According to SevenNet-0 (machine-learned potential), BaFe2PAs in I4mm has a wavenumber of the lowest-lying optical phonon at the Brillouin zone centre (negative if imaginary) of 71.55 cm-1.